Within DFT-LDA, a sheet of TaS2 is found to have a D(E) averaged from about 0.2 eV below to about 0.2 eV above E_F of 0.732 states/eV per atom.